Task: estimate the revPBE result for SiSn [P3m1] (+3% biaxial strain in the (0001) plane).
Answer: density of states within about 0.2 eV of the Fermi energy 0.126 states/eV per atom

Task: estimate the GGA-PBE result for YSc3InN5 [Cm] (+3.6% uniaxial strain along [010], other dimensions held).
Answer: calculated electronic band gap 0.66 eV

Q: What does r²SCAN give for CoCu [P-6m2] (+2% uniaxial strain along [11-20])?
A: The total magnetic moment per atom is 0.91 μB per atom.

Task: estimate the LAK result for Au4ClN [I-4m2, No. 119] (remark: doubtful: it includes the strain energy of another functional's geometry).
Answer: ΔEf 0.47 eV/atom

Q: What does HSE06@PBE give for GeSnO4 [P-4m2] (on the lattice of HfSnO4)?
A: The calculated minimum direct band gap is 1.136 eV.

Task: estimate the GGA-PBEsol result for cubic perovskite NbO3Sr (-1.5% equibiaxial strain in (110)).
Answer: calculated electronic band gap 0.00 eV

Q: What does GGA-PBEsol give for Sb2W3Zr3 [R32, No. 155]?
A: The density of states within about 0.2 eV of the Fermi energy is 0.470 states/eV per atom.

Task: estimate the GGA-PBE result for CGe3Si4 [P-43m, No. 215] (ε_[111] = -0.5%, uniaxial).
Answer: volume per atom 18.5 Å³/atom

Task: estimate the GGA-PBEsol result for monoclinic Li2MnO3 (ε_[100] = -1.5%, uniaxial) (remark: not the ground state).
Answer: total magnetic moment per atom 0.50 μB per atom

Task: estimate the DFT-LDA result for HgTe7Zn6 [R3m, No. 160].
Answer: average electron effective mass 0.06 m_e

Q: What does PET-OMat-S (machine-learned potential) give for In4Al2N3Sb3 [P3m1]?
A: The ΔEf is 0.14 eV/atom.

Q: What does SCAN give for AlAs2In [R3m, No. 160] (under 8 GPa)?
A: The calculated minimum direct band gap is 1.529 eV.